Simulation summary

Within r²SCAN, P_S in CoSbS (P2_13) (1 in 8) is found to have an energy of substitution of 1.0 eV. Sc_Mo in WMoS2Se2 (P3m1) (1 in 4) was studied in LDA (remark: doubtful: it includes the strain energy of another functional's geometry), where its energy of substitution equals 0.2 eV. Ba_K in K2TaNbO6 (Fm-3m) (1 in 8) was studied in PBEsol (remark: doubtful: two programs disagree under PBEsol), where its energy of substitution equals -2.5 eV. Within PBE, Sn_Ti in rhombohedral BaTiO3 (R3m) (under -3% of biaxial strain in the (0001) plane, 1 in 7) (remark: doubtful: it includes the strain energy of another functional's geometry) is found to have an energy of substitution of 5.8 eV. Pb_Ga (site 3 of 3) in ordered In0.25Ga0.75Se (P3m1) (1 in 12) was studied in PBE+D3 (remark: doubtful: it includes the strain energy of another functional's geometry), where its energy of substitution equals 1.5 eV. Within LDA, Zr_Hf in ordered Hf0.5Ti0.5O2 (P2_12_12) (1 in 4) (remark: doubtful: it includes the strain energy of another functional's geometry) is found to have an energy of substitution of 0.4 eV. Within PBEsol, Mo_Ti in Ti2HfCN2 (P-3m1) (1 in 8) is found to have an energy of substitution of 2.1 eV. Within PBEsol+D3(BJ), Sn_Al (site 1 of 3) in Al6P2NAs3 (P31m) (1 in 18) (remark: doubtful: it includes the strain energy of another functional's geometry) is found to have an energy of substitution of 2.1 eV. Within rSCAN, As substituting for Si in Co2HfSi2 (I4/mmm) (1 in 10) (remark: doubtful: it includes the strain energy of another functional's geometry) is found to have an energy of substitution of 0.7 eV. A vanadium substitutional on titanium in Ta3TiC4 (P4/mmm) (1 in 4) was studied in PBEsol, where its energy of substitution equals 1.3 eV. Ga substituting for Ti (site 2 of 2) in HfTi2VO8 (Cmm2) (1 in 4) was studied in r²SCAN, where its energy of substitution equals 3.9 eV. Within r2SCAN+D4, Zn_Au in RbAu (Pm-3m) (1 in 16) (remark: doubtful) is found to have an energy of substitution of 1.0 eV. Within MACE-MPA-0 (machine-learned potential), Al_Si (site 3 of 4) in ordered Sn0.1Si0.4Ge0.5 (Cm) (1 in 12) is found to have an energy of substitution of 0.0 eV. V substituting for Nb in rock-salt NbC (Fm-3m) (1 in 16) was studied in PBEsol, where its energy of substitution equals 0.6 eV. Ta_Nb in L12 NbCo3 (1 in 8) was studied in PBE (remark: doubtful: it includes the strain energy of another functional's geometry), where its energy of substitution equals -0.2 eV. In_Ge in rhombohedral perovskite CsGeBr3 (1 in 7) was studied in PBE+D3(BJ) (remark: doubtful: it includes the strain energy of another functional's geometry), where its energy of substitution equals -0.1 eV.